Calculated properties

With DD-PBE0 on HSE06 geometries, we obtain for In on Hf's site next to a vacancy of O in monoclinic HfO2 [P21/c] (charge +2, spin 1/2, on the O site with 3 Hf at a mean 2.08 Å, about C1 symmetry) a net spin on all the Hf atoms of -0.03 electrons, a net spin on all the In atoms of 0.00 electrons and a net spin on all the O atoms of 1.03 electrons.